| formula | space group | system | functional | remark | result |
|---|---|---|---|---|---|
| Si2CN4 | No. 41 | Fe substitutional on C, atoms exchanged with reservoirs of the pure elements | rev-vdW-DF2 with HSE06 band edges | not converged with the cell's size; not checked against measurements | formation energy (E_F = E_g/2) 4.00 eV; equilibrium charge state for a mid-gap Fermi level 0.00 e |
| ordered Ga0.25Al0.75P | No. 215 | Pd substitutional on Al, chemically ordered alloy, elemental reservoirs (Δμ_i = 0 for all species) | rev-vdW-DF2 with HSE06 band edges | not checked against measurements | formation energy (E_F = E_g/2) 2.76 eV; equilibrium charge state for a mid-gap Fermi level -1 e |
| rhombohedral TiBaO3 | No. 160 | Sn substitutional on Ti, atoms exchanged with reservoirs of the pure elements | rev-vdW-DF2 with HSE06 band edges | not checked against measurements | formation energy (E_F = E_g/2) 4.76 eV; equilibrium charge state for a mid-gap Fermi level 0.00 e |
| monoclinic As2Se3 | P21/c | Ir on As's site, on the 4e site with 3 Se neighbours at a mean 2.43 Å, with the pure elements as reservoirs | rev-vdW-DF2 with HSE06 band edges | a lower state may be missing; not checked against measurements | formation energy (E_F = E_g/2) 1.20 eV; equilibrium charge state for a mid-gap Fermi level 0.00 e |
| BiSbTe3 | No. 10 | Sc substitutional on Bi, chemically ordered alloy, elemental reservoirs (Δμ_i = 0 for all species) | r2SCAN+rVV10 with HSE06 band edges | an unsure finite-size correction; not checked against measurements | formation energy (E_F = E_g/2) -2.81 eV; equilibrium charge state for a mid-gap Fermi level 0.00 e |
| zinc-blende ZnS | F-43m | interstitial B, with the pure elements as reservoirs | r2SCAN with HSE06 band edges | a lower state may be missing; not checked against measurements | formation energy (E_F = E_g/2) 4.12 eV; equilibrium charge state for a mid-gap Fermi level 1 e |
| ordered In0.25Al0.75As | No. 215 | Zr substitutional on Al, chemically ordered alloy, elemental reservoirs (Δμ_i = 0 for all species) | rev-vdW-DF2 with HSE06 band edges | not checked against measurements | formation energy (E_F = E_g/2) 0.93 eV; equilibrium charge state for a mid-gap Fermi level 1 e |
| 2H-MoTe2 | - | La substitutional on Mo, atoms exchanged with reservoirs of the pure elements | rev-vdW-DF2 with HSE06 band edges | not checked against measurements | formation energy (E_F = E_g/2) -0.15 eV; equilibrium charge state for a mid-gap Fermi level -1 e |
| Ga7AlAs8 | F-43m | interstitial Cl, an ordered alloy, with the pure elements as reservoirs | HSE06 | a lower state may be missing; not checked against measurements | formation energy (E_F = E_g/2) 1.85 eV; equilibrium charge state for a mid-gap Fermi level 1 e; defect formation energy at the valence band maximum (q = +1) 1.10 eV; defect formation energy at the valence band maximum (q = -1) 2.98 eV |
| ordered AlSb0.125As0.875 | No. 216 | H substitutional on Sb, chemically ordered alloy, elemental reservoirs (Δμ_i = 0 for all species) | rev-vdW-DF2 with HSE06 band edges | not checked against measurements | formation energy (E_F = E_g/2) 1.96 eV; equilibrium charge state for a mid-gap Fermi level 0.00 e |
| In3AlAs4 | P-43m | Br on As's site, an ordered alloy, with the pure elements as reservoirs | rev-vdW-DF2 with HSE06 band edges | not checked against measurements | formation energy (E_F = E_g/2) 0.09 eV; equilibrium charge state for a mid-gap Fermi level 2 e |
| romarchite (SnO) | - | Mn interstitial defect, atoms exchanged with reservoirs of the pure elements | r2SCAN+rVV10 with HSE06 band edges | an unsure finite-size correction; a lower state may be missing; not checked against measurements | formation energy (E_F = E_g/2) 1.72 eV; equilibrium charge state for a mid-gap Fermi level 1 e |
| Ta3N5 | No. 63 | Pb substitutional on Ta, site 8f (6 N, ⟨d⟩ = 2.09 Å), chemical potentials of the pure elements | r2SCAN with HSE06 band edges | not checked against measurements | formation energy (E_F = E_g/2) 7.80 eV; equilibrium charge state for a mid-gap Fermi level -1 e |
| ordered ZnSe0.25S0.75 | No. 215 | Pd substitutional on Zn, chemically ordered alloy, elemental reservoirs (Δμ_i = 0 for all species) | r2SCAN with HSE06 band edges | not checked against measurements | formation energy (E_F = E_g/2) 2.68 eV; equilibrium charge state for a mid-gap Fermi level 0.00 e |